First-principles data

LAK predicts that Rb2SnBr2I2 in I4/mmm (on the lattice of Rb2GeBr2I2) has an electron band mass of 0.16 m₀.